Simulation summary

Formula & System & Theory & Ti-N bond length (min) [Å] & Longest Ti-N bond distance [Å] & Ti–H bond length [Å] \\
\hline
bare TiN(100) & surface Ti atom (bonded to 5 N and H; 0.1 Å below the adsorbate-free surface's top heavy atom) beside intact adsorbed Ta(NMe2)5, coverage 0.86 per nm² & r²SCAN+rVV10 & 2.02 & 2.20 & 2.15 \\